We ran HSE06 on ordered K0.4Na0.6Br in C2/m, monoclinic and found that its calculated E_gap is 5.21 eV. We ran HSE06 on LaCuSb in P63/mmc, hexagonal (at the lattice parameters of LaAuSb) and found that its calculated E_gap is 0.00 eV. When TaTi3Co12 in Immm, orthorhombic (pressurized to 3 GPa) is calculated with PBEsol, the calculated E_gap is 0.00 eV. We ran M06-2X on RbIF in I4/mmm, tetragonal and found that its calculated E_gap is 5.12 eV. We ran HSE06 on RbKMgSnTe4 in I222 and found that its calculated E_gap is 1.83 eV. When CH6F6N3As in R-3m, rhombohedral (pressurized to 3 GPa) is calculated with LDA, the calculated E_gap is 2.70 eV. We ran HSE06 on Pb2AlTaO6 in P4/mmm, tetragonal and found that its calculated E_gap is 2.50 eV. We ran OFR2 on Ge6Si5C5 in Cm, monoclinic (pressurized to 6 GPa) and found that its calculated E_gap is 0.00 eV.